Within transition-state theory on HSE06-D3(BJ)//r2SCAN+rVV10, the reaction Hf(NO3)4 → Hf(NO3)3* + NO3* at a full inhibitor layer of acetic acid (bound by AcOH + OH* → C2H3O2* + H2O; 6.7 per nm²) on amorphous HfO2 with 6.7 OH per nm² (1.19 nm² cell, gas at 10 Pa) (remark: not checked against measurements; a higher saddle may lie on the way; a surface atom is drawn up, over an unknown barrier; no saddle was found; one patch of a glass that a learned potential made; the products lie above the transition state; with estimated vibrations) is found to have a log10 of the forward rate per site in s⁻¹ at 250 °C, ignoring the reverse reaction of -11.3.